r²SCAN run on Ru (space group Fm-3m), stretched along [111] with all other stress components relaxed to a constant 2 GPa hydrostatic tension, stress and strain in excess of their hydrostatic values finished: bond length d of the most stretched Ru–Ru pair at a tensile strain of 0% = 2.682 angstrom, bond length d of the most stretched Ru–Ru pair at a tensile strain of 1% = 2.698 angstrom, bond length d of the most stretched Ru–Ru pair at a tensile strain of 2.5% = 2.723 angstrom
r²SCAN run on RuSi (space group Pm-3m), shear plane (112), shear direction [-1-11], remaining stresses zero finished: length of the most stretched Ru–Ru bond at 0% shear strain = 2.913 angstrom, length of the most stretched Ru–Ru bond at 1.4% shear strain = 2.926 angstrom, length of the most stretched Ru–Ru bond at 3.5% shear strain = 2.948 angstrom, length of the most stretched Ru–Ru bond at 7% shear strain = 2.993 angstrom, length of the most stretched Ru–Ru bond at 10.5% shear strain = 3.045 angstrom, length of the most stretched Ru–Ru bond at 14% shear strain = 3.103 angstrom